First-principles data

Formula; Symmetry; Case; Functional; Remark; b(⁹¹Zr) (axial hf coupling, A∥ = a + 2b) [MHz]
monoclinic ZrO2; P21/c; Ta on Zr's site next to interstitial H, charge +1, spin 1/2, about C1 symmetry, nucleus: Zr with 7 O at 2.05 to 2.28 Å, 3.43 Å from the atom with the most spin; DD-PBE0 on HSE06 geometries; "hardly checked against measurements for such a metal; this charge is never the stable one; the isotropic part lacks core polarization"; -0.32
HfZrO4; Pc; Sc on Hf's site, polar orthorhombic phase, Hf and Zr in alternate (001) planes, charge +1, spin 1, about C1 symmetry, nucleus: Zr with 7 O at 2.10 to 2.24 Å, 2.16 Å from the atom with the most spin; r2SCAN on HSE06 geometries; "a lower, rearranged state exists; the isotropic part lacks core polarization; in a test radical the isotropic part was over 25% off the all-electron value"; 0.28